tetragonal CrHg2O4 [I4/mmm, tetragonal]; DFT-PBE; formation enthalpy -0.75 eV/atom
orthorhombic NiCoMo2 [Pmmm, orthorhombic]; DFT-PBE (remark: doubtful: it includes the strain energy of another functional's geometry); formation enthalpy 0.03 eV/atom
trigonal MnLi2F6 [P-31m, trigonal]; DFT-r2SCAN (remark: doubtful: it includes the strain energy of another functional's geometry); formation enthalpy -2.93 eV/atom
trigonal Zn5CaO6 [P3m1, trigonal]; DFT-r2SCAN; formation enthalpy -1.81 eV/atom
orthorhombic TiVHf2O8 [Pmm2, orthorhombic]; DFT-r2SCAN (remark: doubtful: it includes the strain energy of another functional's geometry); formation enthalpy -3.22 eV/atom
monoclinic ordered Sn0.875Si0.125 [Cm, monoclinic]; DFT-r2SCAN; formation enthalpy 0.08 eV/atom
cubic NiCoSi [F-43m, cubic]; PET-OMat-S (machine-learned potential); formation enthalpy -0.05 eV/atom
tetragonal ZrHfSr2O6 [I4/m, tetragonal]; DFT (LDA); formation enthalpy -3.68 eV/atom
Pb5C4Ge [R3m]; PBE+rVV10L (remark: doubtful: it includes the strain energy of another functional's geometry); formation enthalpy 1.29 eV/atom
trigonal ordered MoS0.25Te1.75 [P3m1, trigonal]; MACE-MPA-0 (machine-learned potential) (remark: doubtful: it includes the strain energy of another functional's geometry); formation enthalpy -0.33 eV/atom
SrSnRhO4 [I4mm]; DFT-PBE (remark: doubtful: it includes the strain energy of another functional's geometry); formation enthalpy -1.34 eV/atom
hexagonal ordered Zr0.5Ti0.5Ge [P-6m2, hexagonal], relaxed from P3m1; vdW-DF-cx; formation enthalpy -0.64 eV/atom
Al2O3 [R3m]; DFT-PBE; formation enthalpy -2.90 eV/atom; vs measured: Al2O3 (rhombohedral, R-3c): formation enthalpy = -1675.7 kJ/mol (298 K)
CaMnAsBi [I4/mmm]; DFT-r2SCAN (remark: doubtful: it includes the strain energy of another functional's geometry); formation enthalpy -0.73 eV/atom
orthorhombic Au2S3 [Fdd2, orthorhombic]; DFT-r2SCAN (remark: doubtful); formation enthalpy 0.00 eV/atom
orthorhombic Al9NbTa2 [Fmmm, orthorhombic]; DFT-PBEsol (remark: doubtful: it includes the strain energy of another functional's geometry); formation enthalpy -0.36 eV/atom